Computed values

According to r²SCAN, MoPt4 [I4/m] has a net moment of 0.00 μB/atom.
According to PBEsol, tetragonal BaLaSn [I4/mmm, #139] has a net moment of 0.00 μB/atom.
At the r²SCAN level, orthorhombic BaTa<sub>2</sub>O<sub>6</sub> [Pbam, #55] shows a net moment of 0.00 μB/atom.
According to r²SCAN, Mn3Ru [P4/mmm] has a net moment of 1.03 μB/atom.
According to r²SCAN, hexagonal YCuS<sub>2</sub> [P6<sub>3</sub>/mmc, #194] has a net moment of 0.00 μB/atom.
At the r²SCAN level, NaAu4In2 [I4/mcm] shows a net moment of 0.00 μB/atom.
At the r2SCAN+rVV10 level, Cs2SnTe4 [Pnma] shows a net moment of 0.00 μB/atom.
According to r²SCAN, YSe2 [Immm] has a net moment of 0.00 μB/atom.
At the r2SCAN+rVV10 level, orthorhombic K<sub>2</sub>ZnSi<sub>2</sub>O<sub>6</sub> [C222<sub>1</sub>, #20] shows a net moment of 0.00 μB/atom.
At the HSE06 level, trigonal Cd<sub>4</sub>Ta<sub>2</sub>O<sub>9</sub> [P-3c1, #165] shows a net moment of 0.00 μB/atom.
At the r2SCAN+rVV10 level, Sc2NiAs [Amm2] shows a net moment of 0.00 μB/atom.
At the r²SCAN level, orthorhombic Sc<sub>3</sub>Pd<sub>5</sub> [Cmmm, #65] shows a net moment of 0.00 μB/atom.